Simulation summary

compound  space group  case  theory  dual-sign Seebeck coefficient at room temperature [μV/K]
BiSb3Te6  R3m  temperature: 300, bands: hse06, doping: 19  Boltzmann transport in two models of scattering (r2SCAN's bands fitted to HSE06's, with spin-orbit coupling)  0.0